1. Mn at the (21-31) twin boundary in hcp Ru, one solute atom per 0.93 nm²: PBEsol (remark: only its sign in r2SCAN was checked against measurements) Rice-Wang change in the work of separation per solute atom (negative if embrittling) (solute at its most stable site on either fracture surface) -0.36 eV
2. Ge at the Σ3 (112)[1-10] symmetric tilt grain boundary in fcc Ir, one solute atom per 0.72 nm²: RPBE (remark: only its sign in r2SCAN was checked against measurements) Rice-Wang change in the work of separation per solute atom (negative if embrittling) (solute left where the cleavage finds it) -1.54 eV
3. Zn_Ir at the Σ5 (310)[001] STGB of CsCl-type IrAl, areal solute density 1/0.85 nm⁻²: RPBE (remark: not checked against measurements) Rice-Wang change in the work of separation per solute atom (negative if embrittling) (solute at its most stable site on either fracture surface) -0.96 eV
4. Zn at the Σ9 (114)[1-10] symmetric tilt grain boundary in fcc Cu, one solute atom per 1.08 nm²: r2SCAN (remark: only its sign was checked against measurements) Rice-Wang change in the work of separation per solute atom (negative if embrittling) (solute left where the cleavage finds it) -0.14 eV, change in the work of separation per area (solute left where the cleavage finds it) -0.02 J/m²